Simulation summary

crystal, space group, functional, mixing energy relative to MgP4 and MgAs4 in the P21/c structure [meV atom⁻¹]
monoclinic MgAs3P, #7, TPSS, 25.35